CdO (Fm-3m), Pb substituting for Cd, 1 in 16 by r2SCAN meta-GGA → unit-cell parameter a 4.755 Å, doped-site bond distance d_avg, averaged over the 6 nearest neighbours 2.459 Å, volumetric strain based on volume per atom 1.969 %
Ga3BAs4 (P3m1, no. 156), V(As)⁰ defect (site 3 of 4), vs. pure elements, 32 atoms/cell by GGA-PBEsol → defect formation energy 2.6 eV
Mo2W3Nb4 (P-3m1, no. 164) by SevenNet-l3i5 (machine-learned potential) → formation energy from the elements -0.1 eV/atom
Ru5Ni3 (P-6m2), (11-20) surface, 5.3 Å film by HSE06 hybrid DFT (remark: doubtful: it includes the strain energy of another functional's geometry) → surface energy σ 3.1 J m⁻²
ZnUBa2O6 (Fm-3m, no. 225), U(Ba)⁰ defect, cell size N_atoms = 40 by HSE06 hybrid DFT (remark: doubtful) → theoretical widest band gap in the vicinity of the Fermi level 1.871 eV
PtScMg (Pnma, no. 62), Sc(Mg)⁰ defect, cell size N_atoms = 24 by HSE06 hybrid DFT → electronic DOS in a window of about ±0.4 eV centered on the Fermi energy 0.526 states/eV per atom
CdRb2Cl2Br2 (I4/mmm, no. 139), I(Br) defect, substituted fraction x = 1/10 by r2SCAN meta-GGA → unit-cell parameter a 5.259 Å, lattice parameter c 17.07 Å, average distance from the dopant site to its nearest neighbor 2.921 Å, volumetric strain based on volume per atom 1.003 %
Pd6TaMg (P4/mmm, no. 123), V(Ta)⁰ defect, cell size N_atoms = 32 by HISS → electronic DOS in a window of about ±0.4 eV centered on the Fermi energy 0.480 states/eV per atom